- Fm-3m RbBr(100) on P4/mmm K2PtCl4(201), fit 2: r²SCAN+rVV10 separation work 0.185 J/m^2, shortest nearest-neighbor distance across the interface 3.14 angstrom, dipole potential step across the interface 0.123 eV
- MgPd(100) covered by HfN(100): r²SCAN+rVV10 separation work 3.41 J/m^2, shortest nearest-neighbor distance across the interface 2.22 angstrom, contact potential -2.38 eV
- Sr₃SiO₅(100) covered by BaTe(100): r²SCAN+rVV10 separation work 0.639 J/m^2, shortest nearest-neighbor distance across the interface 2.69 angstrom, dipole potential step across the interface 2.34 eV
- MoSe₂(0001) covered by Pt(111): r²SCAN+rVV10 (remark: this method failed a lab check: work of separation) separation work 1.18 J/m^2